Computed values

PBEsol predicts that In2GaN3 (space group P-3m1) has a cell volume per atom of 11.5 A^3/atom.